DFT results

an O vacancy near the interface of Al-doped HfO2/SiO2 on Si(001), 0.8 Å into the amorphous SiO2 from interface 2, the first interface of SiO2 with HfO2, total charge 0, reaction: Si-Si + a free H atom → Si• + H-Si, or a bridge of H by RPBE (remark: one path at one site in one model; may include a change elsewhere in the stack; not checked against measurements) → energy of the transition state relative to the neutral site alone and a free H atom 0.31 eV, energy of the final state relative to the neutral site alone and a free H atom -0.49 eV